| formula | symmetry | case | theory | remark | result |
|---|---|---|---|---|---|
| Re3Mo5Lu4 | R-3m, rhombohedral | - | r2SCAN | - | bulk modulus 183 GPa |
| hafnium titanate | Pca2_1, orthorhombic | - | r2SCAN | - | net magnetic moment 0.00 μB/atom |
| SnGe3S4 | R3, rhombohedral | - | HSEsol | - | net magnetic moment 0.00 μB/atom |
| Zr9Mg3C2N10 | P31m, trigonal | - | r2SCAN | - | volume 12.2 Å³/atom |
| In2HgTe4 | P-42m, tetragonal | temperature: 600, bands: hse06, carriers: holes, doping: 19 | strained cells' stresses (r2SCAN+rVV10) | - | longitudinal modulus, as AMSET was given it 51 GPa |
| PdBa3O4 | I4/mmm, tetragonal | - | r2SCAN+rVV10 | - | volume 17.8 Å³/atom |
| Si4TeO11 | R-3c, rhombohedral | temperature: 300 | Boltzmann equation in r2SCAN | - | mean width of the phonons, as a share of their frequency, at 300 K by the Boltzmann equation in r2SCAN 4.58 %; share of the lattice thermal conductivity that is tunnelling between modes at 300 K by the Boltzmann equation in r2SCAN 38.43 % |
| HfPtTe4 | P2_1/m, monoclinic | - | vdW-DF3-opt2 | - | net magnetic moment 0.00 μB/atom |
| Al4La4Ge6Si12O13 | Immm, orthorhombic | - | HSE06 | - | theoretical band gap 1.21 eV |
| V3Cu4Li5S12 | P222, orthorhombic | - | HSE06 | - | theoretical band gap 2.13 eV |
| Ni2GaO4 | Fd-3m | - | r2SCAN | - | net magnetic moment 0.43 μB/atom |
| franklinite (zinc iron oxide) | - | (100) face | r2SCAN+U | may be polar | surface energy 1.53 J/m2 |